Calculated properties

crystal, functional, minimum Mg-C distance from the central atom to a ligand [angstrom], longest Mg–C distance from central atom to ligand [angstrom], "d(Mg-N), centre to ligand [angstrom]", intrinsic atomic orbital charge on the central Mg [e], net Bader charge on the Mg center [e]
gaseous MgCp(NEt2), PBE0-D3(BJ), 2.313, 2.316, 1.910, 1.67, 1.69